DFT results

| Compound | Case | Method | Remark | E_rem, lowest value among the sites found, any ligands sourced from the surface [eV] |
|---|---|---|---|---|
| Cu(110) surface carrying 22.3 adsorbed oxygen atoms per nm², with no termination before adsorption | removal of one surface atom as CuO(g), cell area 0.72 nm² | r²SCAN+rVV10 | not checked against measurements; a rebuilt layer, which a real surface needn't reach; an upper bound; r2SCAN+rVV10's magnetism here may be an artefact | 5.80 |
| hydroxylated (-111)-oriented monoclinic ZrO2 with 4.5 bridging OH nm⁻², plus 3.0 adsorbed HF nm⁻² | removal of one surface atom as H2O(g), cell area 1.33 nm² | RPBE//r²SCAN+rVV10 | not checked against measurements; a rebuilt layer, which a real surface needn't reach; an upper bound | 0.52 |
| Br-covered RuAl(110) at a coverage of 8.0 Br atoms/nm², starting from the clean surface | removal of one surface atom as RuBr4(g), cell area 1.00 nm² | rev-vdW-DF2//r²SCAN+rVV10 | not checked against measurements; an upper bound; r2SCAN+rVV10's magnetism here may be an artefact | 7.12 |
| Rh(111) surface carrying 4.0 adsorbed hydrogen atoms per nm², with no termination before adsorption | removal of one surface atom as Rh(g), cell area 0.75 nm² | rev-vdW-DF2//r²SCAN+rVV10 | not checked against measurements; an upper bound; its electronic state is in doubt; r2SCAN+rVV10's magnetism here may be an artefact | 7.35 |
| initially bare Ge(100), with buckled dimers (p(2×2)), after adsorbing 1.6 N per nm² | removal of one surface atom as Ge(g), 1.28 nm² cell | r²SCAN+rVV10 | not checked against measurements; a rebuilt layer, which a real surface needn't reach; an upper bound | 4.78 |
| Al(111) surface carrying 3.6 adsorbed nitrogen atoms per nm², with no termination before adsorption | removal of one surface atom as Al(g), cell area 0.83 nm² | r²SCAN+rVV10 | not checked against measurements; a rebuilt layer, which a real surface needn't reach; an upper bound | 4.75 |
| Si(100) slab with H surface coverage of 5.1 atoms per square nanometre, built from the bare p(2×2) surface with buckled dimers | removal of one surface atom as SiH4(g), cell area 1.18 nm² | RPBE//r²SCAN+rVV10 | not checked against measurements; an upper bound | 4.77 |
| Mo(100) surface carrying 15.2 adsorbed fluorine atoms per nm², with no termination before adsorption | removal of one surface atom as Mo(g), cell area 0.79 nm² | RPBE//r²SCAN+rVV10 | not checked against measurements; an upper bound; r2SCAN+rVV10's magnetism here may be an artefact | 6.80 |